DFT results

Compound & System & Functional & Remark & Result \\
\hline
SiO$_2$ (amorphous, dried, strained and exposed Si, free OH: 1.4/nm²) & C atom (in C6H16HfN2; bonded to 3 H and N; C-N 1.44 Å) of reacted Hf(NEtMe)4 (split into C6H16HfN2 (on O and Si) and 2 × C3H8N (on Si)), adsorbate coverage of 0.69 per nm² & r²SCAN ΔSCF on r²SCAN+rVV10 geometries & not checked against measurements; one small patch, and a learned potential made the glass; the surface is metastable, as it has a lower form; other products may be lower & C 1s core-level shift (CLS) vs. C bonded to 3 H and N in gas-phase TEMAH, averaged over 4 such atoms 0.48 eV; initial-state component of the C 1s core-level shift (CLS) with respect to C bonded to 3 H and N in the free Hf(NEtMe)4 molecule, averaged over the 4 such atoms 0.94 eV; C 1s CLS final-state contribution (ref. C bonded to 3 H and N, gaseous Hf(NEtMe)4, mean over 4 such atoms) -0.46 eV \\
hydroxylated monoclinic HfO2(-111), with 2.3 terminal OH and 2.3 bridging OH per nm² & C atom (in C8H13HfO; bonded to 3 H and C) of the adsorbed product of the step O-H* + Hf(MeCp)2Me(OMe) → O-Hf(MeCp)Me(OMe)* + MeCpH, coverage 0.76 per nm² & HSE06 ΔSCF on r²SCAN+rVV10 geometries & not checked against measurements; the product may have lower forms & core-level C 1s binding-energy shift (relative to C bonded to 3 H and C in gaseous Hf(MeCp)2Me(OMe)) -0.30 eV \\